Simulation summary

AlGa3As2P2 in Cmm2 by GGA-PBE => energy of mixing from AlGa3P4 and AlGa3As4 in the P-43m structure 7.991 meV/atom